Calculated properties

We ran PBEsol on In4Ga2N3As3 (P3m1) and found that its θ_D from the mean sound velocity is 260.1 K.
When AlS4W (Cmmm) ([100], [001] shear strain component = +3.6%) is calculated with PBEsol, the mean nearest-neighbour distance is 2.331 Å, the minimum first-shell distance around S is 2.281 Å and the maximum first-shell bond length around sulfur is 2.494 Å.